Calculated properties

Formula, Symmetry, Case, Theory, Remark, Highest-frequency Γ mode without LO–TO splitting [cm⁻¹]
Ba3GeSe5, I4/mcm, -, r²SCAN, without LO-TO splitting, 299
InSbS3, C2/m, (100) plane strained biaxially by +0.5%, HSE06+D3(BJ), without LO-TO splitting, 332
BaSrCrTaO6, F-43m, at 6 GPa, HSE06, not the ground state; without LO-TO splitting, 884
SrCuP, P63/mmc, in the BaCuP lattice, r²SCAN, without LO-TO splitting, 206